Simulation summary

Calculations on Li3As in P63/mmc (on the lattice of Li3P) with DFT (r2SCAN) yield a directional harmonic mean hole mass ⟨1/m$_{h}$*⟩⁻¹ of 0.579 m₀. Calculations on Hf$_{2}$Ge in I4/mcm with DFT-LDA yield a cell volume per atom of 18.3 Å3/atom.